Computed values

According to ωB97M-V/SMD//B3LYP-D4 with no outer waters, [CuF₄(H₂O)₂]- in aqueous media (octahedral, triplet) has an IAO-derived charge on the copper atom of 1.85 e, a mean IAO charge of the coordinated fluorine atoms of -0.76 e, an average intrinsic atomic orbital (IAO) charge per coordinated water molecule of 0.10 e, a highest IAO charge on any H atom of 0.434 e and a Cu spin population of 1.17.